DFT results

## ReLiO2F4 (space group P-421m, #113)
r²SCAN results
powder d: 0.02 pm/V
largest d with pump and harmonic polarised alike: 0.03 pm/V